First-principles data

Pb3ZnSTe3 [R3m], on the lattice of Hg3ZnSTe3 / PBEsol / mean density of states in a window of roughly ±0.2 eV centred on E_F: 0.409 states/eV per atom
WRhPd6 [P4/mmm] / PBEsol / mean density of states in a window of roughly ±0.4 eV centred on E_F: 1.113 states/eV per atom
Pb3In2O5Se [P4/mmm] / EV93 / calculated direct band gap: 1.144 eV
TiPt2Se6 [C2/m] / HSE06 (remark: doubtful: it includes the strain energy of another functional's geometry) / formation energy: -0.72 eV per atom
Hf3Ti3Ru4Ir2 [P4/mmm] / r2SCAN-L (remark: doubtful: it includes the strain energy of another functional's geometry) / formation energy: -0.80 eV per atom
TiTa4W5 [P4/mmm] / PBEsol / reflectance at 589 nm: 51.84 % / index of refraction n for 193 nm light: 1.182
CsNaGeF6 [P312] / PET-MAD-S 1.6 (machine-learned potential) (remark: without LO-TO splitting) / top zone-centre optical mode: 593 cm-1
Ta4CoCu3Al4 [Amm2], at 20 GPa / PBEsol / mean atomic volume: 12.9 Å^3/atom
Ga5N2P2As [Imm2], -2% uniaxial strain along [010] / PBEsol / calculated direct band gap: 0.217 eV
PbBi4S7 [Cm] / HSE06 / calculated direct band gap: 1.363 eV
ScGaO3 [P63/mmc] / WC / harmonic average of the effective mass of holes over crystal directions: 0.616 m₀
Zr2CdN [Cmcm] / r2SCAN / mean atomic volume: 17.0 Å^3/atom
1T-HfTe2 [P-3m1], +0.75% shear strain between [1-100] and [11-20] / r2SCAN+D3(BJ) / mean density of states in a window of roughly ±0.2 eV centred on E_F: 0.162 states/eV per atom / average electron speed at the Fermi level: 3.666 10⁵ m/s / E(ε) − E(0): 0.180 meV per atom / tangential stress: 0.252 GPa
Pb4Sn3S7 [Imm2], -1.5% uniaxial strain along [100] / PBEsol / mean atomic volume: 24.7 Å^3/atom
InSnBi [Pnma] / MACE-MPA-0 (machine-learned potential) / formation energy: 0.04 eV per atom
MnTa3B4 [Pmm2] / PBEsol / mean atomic volume: 10.5 Å^3/atom
Zn2InSb2 [Fmm2] / HSE06 / calculated VBM–CBM gap: 0.00 eV
BSeS [P-1] / vdW-DF2 / CBM effective mass: 2.07 m₀
Hf5W4 [I4/mmm] / r2SCAN / mean atomic volume: 19.0 Å^3/atom
In4NPBi2 [P3m1] / PET-MAD-S 1.6 (machine-learned potential) / formation energy: 0.10 eV per atom
V4Mo3Ru2 [P-3m1] / HSE06 (remark: doubtful: it includes the strain energy of another functional's geometry) / formation energy: -0.31 eV per atom
Na2LiCa6N3Se3 [C2/m], -1.5% biaxial strain in the (100) plane / PET-MAD-S 1.6+D3(BJ) (machine-learned potential) / mean atomic volume: 18.9 Å^3/atom
Pt2TaTe6 [C2/m] / TPSS / mean density of states in a window of roughly ±0.2 eV centred on E_F: 0.615 states/eV per atom
MgZnSSe [Pm] / PBEsol / minimum first-shell coordination distance d_min of Mg: 2.432 Å / largest Mg–ligand distance in the first coordination shell: 2.552 Å